1. amorphous SiO2 with 4.1 OH per nm², etch step (*O)Si(OH)3 + HCOOH(g) → *OH + Si(OCHO)(OH)3(g) (HCOOH breaking the last Si-O back bond; once the site has reacted with 2 H2O), at the Si that starts bonded to O at 1.61, O at 1.61, O at 1.63 and O at 1.65 Å, whose 1.63 Å bond breaks, 1.45 nm² cell: transition-state theory on r2SCAN+rVV10 (remark: this method missed its lab check on barriers; a higher saddle may lie on the way; one patch of a glass that a learned potential made; one site of one small amorphous model; the products lie above the transition state; the surface is metastable, as it has a lower form) log10 reaction rate (s⁻¹ per free site, from gas, 1 Torr, 250 °C) -7.0, log10 reaction rate (s⁻¹ per free site, from gas, 1 Torr, 600 °C) -4.3, log10(k/s⁻¹) for barrier crossing from the adsorbed state at 25 °C -15.1, log10(k/s⁻¹) for barrier crossing from the adsorbed state at 250 °C -3.7, log10(k/s⁻¹) for barrier crossing from the adsorbed state at 600 °C 2.4
2. OH-terminated a-Al₂O₃ with 0.9 HCl/nm² adsorbed (rearranged structure), 1.11 nm² cell: HSE06//r2SCAN+rVV10 (remark: a rebuilt layer, which a real surface needn't reach; one patch of a glass that a learned potential made) E_VBM − E_vac for the upper half of the slab -7.47 eV, local LUMO energy in the slab's upper half (vacuum level as zero) -2.23 eV
3. hydroxylated (1̄11) surface of monoclinic HfO₂ with 2.3 terminal and 2.3 bridging OH groups per nm², surface Hf atom (bonded to 6 O, and to Cl of the adsorbate; 1.8 Å below the adsorbate-free surface's top heavy atom; one of 3 alike) beside reacted HfCl4 (split into Cl3Hf (on Hf and O) and Cl (on Hf)), coverage 0.76 per nm²: r2SCAN+rVV10 (remark: other products may be lower) shortest Hf–O bond length 2.01 Å, longest Hf–O bond length 2.30 Å, length of the Hf-Cl bond to the adsorbed species 2.79 Å
4. amorphous In-Ga-Zn-O (In:Ga:Zn = 4:2:3), In atom (bonded to 5 O; 3.39 Å from the defect) at interstitial H (charge +1; as a hydroxyl; nearest metals Ga at 2.4 Å, Zn at 2.5 Å, In at 2.5 Å, Zn at 2.7 Å and In at 2.7 Å): LAK on r2SCAN geometries (remark: such values missed their lab check, which had only other elements; a learned potential made the glass) ¹¹⁵In quadrupolar coupling constant C_Q 203 MHz
5. SrRh₂Ge₂ [I4/mmm, no. 139]: r2SCAN cell parameter a 4.189 Å, lattice constant c 10.877 Å; vs experiment: a = 4.193, c = 10.724 Å (ThCr2Si2 type, X-ray powder diffraction)
6. neutral hydrolysis of the Si-O bond in the silicon oxynitride cluster model Si(NH₂)₃-OSiH₃ in water, 3 further explicit waters, in pure water, associative path: ωB97M-V/C-PCM//B3LYP-D4 (remark: this method missed its lab check; in ωB97M-V/SMD it lies below a neighboring minimum, so is no barrier from that side) Gibbs free energy of TS2 (2 H transfers) relative to the separated reactants at 25 °C 74.2 kJ mol⁻¹
7. gas-phase dissociative electron attachment e⁻ + AlMe2(SiH3) → AlMe2⁻ + SiH3: CCSD(T)//ωB97X-D3(BJ) (remark: not checked against measurements) thermochemical reaction threshold ΔE(0 K) 2.06 eV
8. an isolated pair of neutral Be and Re atoms, lowest electronic state found: scalar-relativistic r2SCAN highest occupied molecular orbital energy at a separation of 1.6 Å -4.99 eV, highest occupied molecular orbital energy at a separation of 1.8 Å -4.35 eV, highest occupied molecular orbital energy at a separation of 2 Å -4.42 eV
9. Ge-substituted Pca2₁ Hf₀.₅Zr₀.₅O₂, 6.25% of cation sites, (001) film at -3% biaxial strain, one quasi-random Hf15Zr15Ge2O64 cell: r2SCAN+rVV10 effective coordination number of oxygen 3.2, mean O bond length 2.089 Å
10. elementary step SiF₃I* + * → SiF₃* + I* on Mo₃Si(110) with Si termination: RPBE//rev-vdW-DF2 TS energy vs. gas-phase reactant 0.45 eV
11. β-Si3N4 [P63/m], Rh on Si's site, net spin 1 μB at charge -4 and 0 μB at charge -5: HSE06 (remark: an unsure charge correction; such values missed their lab check) Franck–Condon shift d_FC in charge state -4, from the geometry of charge state -5 0.86 eV, Huang–Rhys factor for lattice relaxation after the charge-state change -5 → -4, evaluated in charge state -4 21, effective vibrational quantum ħΩ at charge -4 along the generalized coordinate Q between charge states -4 and -5 34 meV, Franck–Condon shift d_FC in charge state -5, from the geometry of charge state -4 0.97 eV, Huang–Rhys factor for lattice relaxation after the charge-state change -4 → -5, evaluated in charge state -5 19, effective vibrational quantum ħΩ at charge -5 along the generalized coordinate Q between charge states -4 and -5 44 meV
12. conversion of Al(CH₃CH(CH₂)CH₃)3* and ScI₃* into Al(CH₃CH(CH₂)CH₃)3I* and ScI₂* on aluminum/scandium-terminated Al₃Sc(111): harmonic transition-state theory on rev-vdW-DF2 (remark: this method missed its lab check on barriers; an adsorbate has partly split; no saddle, and the path may rise further) lg(k_rev/s⁻¹) at 300 °C, site-normalised, unit coverages 13.1